Calculations on wurtzite Al0.75Sc0.25N(0001) sandwiched between short-circuited Zr(0001) electrodes (8 cation planes thick, ordered alloy with zigzag chains of the rarer cation, hcp Zr strained to fit the film, single domain, at the interface that the polarization points away from) with r²SCAN+rVV10 (remark: not checked against measurements; an interface reacted) yield an areal density of Sc(film)–Zr(electrode) contacts of 8.4 per nm², a minimum d(Sc–Zr) across the interface (film Sc, electrode Zr) of 2.97 Å and an average Sc(film)–Zr(electrode) contact distance of 3.01 Å.